First-principles data

crystal & system & functional & remark & activation barrier for ferroelectric switching [meV per formula unit] \\
\hline
polar orthorhombic (Pca21) HfO2 with Ca on 6.25% of the cation sites and Ta on 12.5% of the cation sites & stress-free, one quasi-random Hf26Ta4Ca2O64 cell, uniform polarization reversal through the tetragonal structure & HSE06 on r2SCAN+rVV10 geometries & not checked against measurements & 64.0 \\